Li3Co2(PO4)(P2O7) in P1, element: Li / r²SCAN+U / average Li binding energy: 4.73 eV/atom / average voltage for full Li extraction: 4.73 V / relative volume increase over the lattice with all lithium extracted: 7.6 % / E_hull of the fully Li-depleted phase (that phase excluded from the hull): 99 meV/atom / gravimetric energy density as a cathode for Li-ion batteries: 933 Wh/kg
LiCoPO4 in Pc, element: Li / r²SCAN+U / average Li binding energy: 4.50 eV/atom / average voltage for full Li extraction: 4.50 V / relative volume increase over the lattice with all lithium extracted: 10.3 % / E_hull of the fully Li-depleted phase (that phase excluded from the hull): 81 meV/atom / mean Li extraction potential from full to zero Li content: 4.50 V
Li4Fe5(PO4)6 in P-1, element: Li / r²SCAN+U / average Li binding energy: 4.97 eV/atom / average voltage for full Li extraction: 4.97 V / relative volume increase over the lattice with all lithium extracted: 1.7 % / E_hull of the fully Li-depleted phase (that phase excluded from the hull): 118 meV/atom / mean Li extraction potential from full to zero Li content: 4.97 V